DB-TTF (C<sub>14</sub>H<sub>8</sub>S<sub>4</sub>) in P-1 by r²SCAN+rVV10 => electron effective mass along a direction 3° from [01−1] 1.9 m₀, electron effective mass along a direction 9° from [011] 9.6 m₀, effective electron mass at 8° to the a* axis 24 m₀
HgNpS<sub>2</sub> in P-3m1 by r²SCAN+rVV10 => electron effective mass in the ab plane 3.1 m₀, effective mass of electrons along the crystallographic c axis 8.0 m₀
manganese(II) orthovanadate (Mn<sub>3</sub>V<sub>2</sub>O<sub>8</sub>) in Cmce by r²SCAN+U => effective mass of electrons along the crystallographic c axis 5.6 m₀, electron effective mass along the a axis 6.3 m₀, effective mass of electrons along the crystallographic b axis 31 m₀
Ca<sub>2</sub>YBiO<sub>6</sub> in R-3 by DFT-r2SCAN => electron effective mass in the ab plane 0.73 m₀, effective mass of electrons along the crystallographic c axis 0.55 m₀
KTlF<sub>3</sub> in P-1 by DFT-r2SCAN => m<sub>e</sub>* at 8° from the (010) plane normal 0.74 m₀, effective mass of electrons along the crystallographic c axis 1.0 m₀, effective electron mass at 27° to the a* axis 1.2 m₀
Rb<sub>3</sub>NaAu<sub>2</sub>Sb<sub>2</sub> in Pm by r²SCAN+rVV10 => effective mass of electrons along the crystallographic b axis 0.18 m₀, effective electron mass at 19° to the c direction 0.61 m₀, effective electron mass at 19° to the a* axis 0.78 m₀
C<sub>4</sub>H<sub>7</sub>O<sub>2</sub>N in P2<sub>1</sub> by r²SCAN+rVV10 => effective electron mass at 4° to the c direction 1.1 m₀, effective mass of electrons along the crystallographic b axis 1.6 m₀, effective electron mass at 4° to the a* axis 6.2 m₀
KGdMnSe<sub>3</sub> in Cmcm by r²SCAN+rVV10 => effective mass of electrons along the crystallographic c axis 2.9 m₀, electron effective mass along the a axis 3.0 m₀, effective mass of electrons along the crystallographic b axis 20 m₀
Li<sub>2</sub>Ba<sub>2</sub>CeS<sub>5</sub> in C2/m by DFT-r2SCAN => effective mass of electrons along the crystallographic b axis 8.0 m₀
Ba<sub>2</sub>OClF in P3m1 by r²SCAN+rVV10 => electron effective mass in the ab plane 0.44 m₀, effective mass of electrons along the crystallographic c axis 0.50 m₀
BaEu<sub>2</sub>ZnO<sub>5</sub> in Pnma by DFT-r2SCAN => effective mass of electrons along the crystallographic c axis 5.2 m₀, effective mass of electrons along the crystallographic b axis 13 m₀, electron effective mass along the a axis 34 m₀
RaCuCmS<sub>3</sub> in Cmcm by r²SCAN+rVV10 => electron effective mass along the a axis 0.39 m₀, effective mass of electrons along the crystallographic b axis 0.72 m₀, effective mass of electrons along the crystallographic c axis 0.92 m₀
Hg<sub>2</sub>BeTe<sub>3</sub> in Cmc2<sub>1</sub> by r²SCAN+rVV10 => electron effective mass along the a axis 0.087 m₀, effective mass of electrons along the crystallographic b axis 0.088 m₀, effective mass of electrons along the crystallographic c axis 0.089 m₀
Sn<sub>2</sub>SBrCl in P2/c by r²SCAN+rVV10 => electron effective mass along a direction 3° from [101] 0.24 m₀, effective mass of electrons along the crystallographic b axis 0.38 m₀, electron effective mass along a direction 6° from [10−1] 0.57 m₀
CsTl2FeCl5 in I4/mcm by r²SCAN+U+rVV10 => electron effective mass in the ab plane 10 m₀, effective mass of electrons along the crystallographic c axis 6.6 m₀
K5MnCl8 in Cmmm by r²SCAN+U+rVV10 => electron effective mass along the a axis 18 m₀, effective mass of electrons along the crystallographic c axis 27 m₀